Mg/Ir(111) (single adatom, B step, triangular microfacet)
functional: RPBE
energy at the step's foot relative to the terrace: -0.612 eV